Simulation summary

formula	case	method	remark	energy barrier for the surface reaction from the adsorbed initial state [eV]
formation of cyclo[C(CH3)CCCHCH(O)]* and H* from cyclo[C(CH3)CH(O)CHCCH]* on the Ir(100) facet	-	RPBE//rev-vdW-DF2	-	0.51
dissociation of adsorbed MoBr4 into adsorbed MoBr3 and Br on NH-precovered Mo(110) (10.7 NH per nm²)	surface cell area 1.12 nm²	r²SCAN+rVV10//rev-vdW-DF2	the same calculation in rev-vdW-DF2 missed its lab check on clean surfaces' barriers; an adsorbed state may be short-lived; the top lies below the separated reactants or products	-0.01
surface reaction RuCl2(CO)3_ads → RuCl2(CO)2_ads + CO_ads on Ru(0001) with a B precoverage of 23.6 × 10¹⁴ atoms/cm²	surface cell area 1.02 nm²	RPBE//rev-vdW-DF2	the surface itself rearranges; the layer has a lower arrangement that the search missed; the barrier may be too high, as the path starts above the reactants' lowest state; the saddle has no imaginary mode on a rigid slab; the search may have missed a lower arrangement of the layer; a lower path, on which other bonds change too, may exist	0.89
reaction Al(CH3CH(CH2)CH3)3* → Al(CH3CH(CH2)CH3)2* + CH3CH(CH2)CH3* on Al/Ni-terminated NiAl(110) precovered with 2.4 Me-amd per nm²	1.64 nm² cell, Me-amd: N,N'-dimethylacetamidinate	rev-vdW-DF2	this method missed its lab check on clean surfaces' barriers; it may split as it lands; the layer rearranges into a higher form than its reference, and a lower one may exist	0.76
reaction Rh(EtCp)(cod)* → Rh(EtCp)* + cod* on Rh(111) precovered with 10.2 H per nm²	1.57 nm² cell, cod: 1,5-cyclooctadiene	r²SCAN+rVV10//rev-vdW-DF2	the same calculation in rev-vdW-DF2 missed its lab check on clean surfaces' barriers; DFT didn't follow the whole path; the slab's lower magnetic state isn't used	1.53